Compound  Case  Method  Remark  Result
parallel bilayer of GaSe-type AlS on H-MoTe2 in AbA CaaC stacking  stacking listed bottom to top, anions in uppercase, layers strained to a common in-plane lattice constant  optB86b-vdW  not checked against measurements; sensitive to the choice of valence shells  energy relative to AbA BccB stacking 9.09 meV per unit cell; van der Waals gap (distance between facing atomic planes) 3.397 angstrom
bilayer of GaSe-type Ga2SSe (Se-Ga-Ga-S from the bottom) on H-MoTe2 in AbA AbbA stacking  stacking listed bottom to top, anions in uppercase, layers strained to a common in-plane lattice constant  HSE06-D3(BJ) on r2SCAN+rVV10 geometries  not checked against measurements; sensitive to the layer spacing, which this method didn't relax  energy relative to AbA BccB stacking 131.47 meV per unit cell